Computed values

PBE+D3 run on monoclinic In2SeS (Cm) (remark: doubtful: it includes the strain energy of another functional's geometry) finished: E − E(P21/m ordering) = -0.162 meV per atom